formula & space group & case & functional & remark & Ea of the formula-unit net-transport diffusivity (not tracer) at 300 °C, ⊥ c [eV] & common logarithm of the basal-plane net-transport diffusivity (not the tracer value) of whole formula units in cm²/s at 100 °C & common logarithm of the basal-plane net-transport diffusivity (not the tracer value) of whole formula units in cm²/s at 300 °C & common logarithm of the basal-plane net-transport diffusivity (not the tracer value) of whole formula units in cm²/s at 400 °C \\
\hline
Al₃Hf & I4/mmm & 0.2 at.% excess Al, D022 structure & PBEsol + transition-state theory with r2SCAN vibrations & the same calculation in r2SCAN missed its lab check on diffusion in compounds; a lower path may exist & 3.23 & -45.7 & -30.6 & -26.4 \\